Simulation summary

[HSE06] L11 PtCu [R-3m], +4.5% biaxial strain in the (11-20) plane (remark: without LO-TO splitting): highest zone-center phonon frequency = 171 cm-1
[r2SCAN] orthorhombic VAu [Pmma]: density of states within about 0.2 eV of the Fermi level = 0.984 states/eV per atom, mean Fermi velocity = 2.871 10⁵ m/s
[HSE06] Mo2GaC [R3m]: density of states within about 0.2 eV of the Fermi level = 0.356 states/eV per atom, mean Fermi velocity = 6.141 10⁵ m/s
[HSEsol] rhombohedral Sn3C [R-3m]: density of states within about 0.2 eV of the Fermi level = 0.258 states/eV per atom
[r2SCAN] monoclinic Al2Sc3N5 [C2/m]: hole mass (harmonic mean over directions) = 0.444 m_e
[MACE-MPA-0 (machine-learned potential)] Sc2Rh4ZnGa [P4/mmm]: volume = 15.2 Å³/atom
[HSE06] rhombohedral Ga4AlN5 [R3m]: volume = 11.2 Å³/atom
[HSE06] rhombohedral MgIn2PbCl6 [R3]: formation energy = -1.29 eV/atom
[vdW-DF2] trigonal TiTaSnSe6 [P3m1]: volume = 26.7 Å³/atom
[HSE06] monoclinic SrIn4Bi2 [C2/m]: lowest optical phonon at the zone centre (negative if imaginary) = 28.42 cm⁻¹
[r2SCAN] tetragonal Zr2PdNiZn2In2 [P-4m2]: lowest optical phonon at the zone centre (negative if imaginary) = 47.69 cm⁻¹
[PBEsol] orthorhombic Fe5As [Cmmm]: bulk modulus = 188 GPa
[PET-OMat-S (machine-learned potential)] rhombohedral Pb2Zn3S2Se3 [R3m]: formation energy = -0.54 eV/atom
[PBEsol] trigonal Bi3Sb2Se [P-3m1]: formation energy = -0.06 eV/atom
[PBEsol] orthorhombic IrAlO4 [Cmmm]: bulk modulus = 241 GPa
[r2SCAN] monoclinic PdAu4Sn [C2/m], +1.5% biaxial strain in the (010) plane: calculated band gap = 0.00 eV
[MACE-MPA-0 (machine-learned potential)] hexagonal HfNbCAl [P6_3mc]: elastic constant C44 = 100.5 GPa, Poisson's ratio (Hill average) = 0.250, longitudinal speed of sound in a polycrystal = 5.832 km/s, transverse speed of sound in a polycrystal = 3.366 km/s, elastic Debye temperature = 443.6 K
[r2SCAN] tetragonal RbBaAgVSe4 [I-4]: lowest optical phonon at the zone centre (negative if imaginary) = 24.91 cm⁻¹
[PBEsol] hexagonal BaCuP [P-6m2] (remark: without LO-TO splitting): highest zone-center phonon frequency = 249 cm-1
[DD-PBE0] tetragonal GeSi4 [I-4m2], at 0.5 GPa: calculated smallest direct gap = 0.899 eV
[PET-OMAD-S (machine-learned potential)] In2Ga2PSb3 [P3m1]: lowest optical phonon at the zone centre (negative if imaginary) = 26.75 cm⁻¹
[HSE06] tetragonal CdAgCu [I4mm]: lowest optical phonon at the zone centre (negative if imaginary) = 108.0 cm⁻¹
[SevenNet-0 (machine-learned potential)] monoclinic potassium fluoroselenite [P2_1/m]: lowest optical phonon at the zone centre (negative if imaginary) = 36.29 cm⁻¹
[r2SCAN] rhombohedral HgZnSSe [R3m], -0.5% biaxial strain in the (0001) plane (remark: without LO-TO splitting): highest zone-center phonon frequency = 295 cm-1
[vdW-DF2] tetragonal Ir2CuZn [P4mm]: elastic constant C13 = 114.7 GPa, elastic constant C33 = 145.6 GPa, elastic constant C44 = 61.43 GPa, Poisson's ratio (Hill average) = 0.315, longitudinal speed of sound in a polycrystal = 3.957 km/s, transverse speed of sound in a polycrystal = 2.058 km/s
[PBEsol] orthorhombic GeSi2 [Imma], at 2 GPa: volume = 20.4 Å³/atom
[HSE06] rhombohedral RuPdO2 [R-3m]: formation energy = -0.59 eV/atom
[optPBE-vdW] Ba2Ag6SnPb [Amm2]: volume = 27.4 Å³/atom
[B3LYP+SOC] trigonal Pb3Se2Te [P-3m1]: calculated smallest direct gap = 0.537 eV
[PBEsol] CaLuGaSi [Amm2]: volume = 22.0 Å³/atom
[BEEF-vdW] triclinic Sb2N2TeSe [P-1] (remark: doubtful: it relaxed to a cell whose proportions differ from the given one's by over 8%): volume = 37.7 Å³/atom
[PET-OMAD-S (machine-learned potential)] orthorhombic Ca2MgBiAs [Cmc2_1]: formation energy = -0.91 eV/atom